Computed values

Q: What does PBEsol ΔSCF on r2SCAN+rVV10 geometries give for a surface Hf atom (bonded to 4 O and 2 F, and to Cl of the adsorbate; 0.9 Å below the adsorbate-free surface's top heavy atom) beside reacted SiMe3Cl (split into C3H9Si (on O) and Cl (on Hf)) on fluorine-terminated m-HfO₂(001) with a bridging F density of 7.6 nm⁻² (surface coverage 0.95 nm⁻²) (remark: its lab check passed, but had no case like this; one of several forms of this termination; the surface is metastable, as it has a lower form; its calibration, in a metal, may not carry over; other products may be lower; less sure for a transition metal in a compound)?
A: The Hf 4f7/2 binding energy (referenced to the vacuum level of the adsorbate-free surface, calibrated to one measured line) is 22.60 eV.

Q: What does HSE06 ΔSCF on r2SCAN+rVV10 geometries give for a Hf atom (in C6H16HfN2; bonded to 2 N, and to 2 O of the surface) of the adsorbed product of the step O-H* + O-Hf(NEtMe)3* → (O)2Hf(NEtMe)2* + HNEtMe (earlier: Hf(NEtMe)4 binds at O-H and loses NEtMe as HNEtMe) on α-cristobalite SiO2(101) with 4.9 single silanols per nm² (coverage 0.61 per nm²) (remark: its lab check passed, but had no case like this; its calibration, in a metal, may not carry over; the product may have lower forms; less sure for a transition metal in a compound)?
A: The Hf 4f7/2 binding energy (referenced to the vacuum level of the adsorbate-free surface, calibrated to one measured line) is 21.78 eV.

Task: estimate the PBEsol ΔSCF on r2SCAN+rVV10 geometries result for a Hf atom (bonded to 4 O, and to W of the surface) of intact adsorbed Hf(OMe)4 on bare W(110) (coverage 0.88 per nm²) (remark: its lab check passed, but had no case like this; its calibration, in a metal, may not carry over; less sure for a transition metal in a compound).
Answer: Hf 4f7/2 XPS peak position on a Fermi-referenced binding-energy scale calibrated with one measured line 14.87 eV